Calculated properties

Cl* on Si-terminated NbSi2(10-12) with N(CH3)2* preadsorbed at a coverage of 3.9 nm⁻² (in-plane cell area 1.53 nm²) was studied in rev-vdW-DF2 (remark: the surface itself rearranges), where its nearest-neighbour Cl_ads–Nb_surf distance equals 2.51 Å.